First-principles data

We ran LDA on Zn2Ca3Si4 (C2/m) and found that its calculated Eg is 0.00 eV.
We ran HSE06 on PtPdCaGe2 (I-4m2) and found that its calculated Eg is 0.00 eV.